We ran HSE06 on Mg2BaO3 (P-3m1, no. 164) and found that its calculated energy band gap is 2.74 eV.